crystal; case; functional; S-H distance (breaking bond) [Å]; S-H Mayer bond order (breaking bond); Rh-S distance (forming bond) [Å]; Rh-S Mayer bond order (forming bond); Rh-H distance (forming bond) [Å]; Rh-H Mayer bond order (forming bond)
transition state for gas-phase oxidative addition of H2S to RhCl(PF3) to give RhH(SH)Cl(PF3); along the singlet reaction coordinate; ωB97X-D3(BJ); 1.70; 0.42; 2.31; 0.82; 1.59; 0.58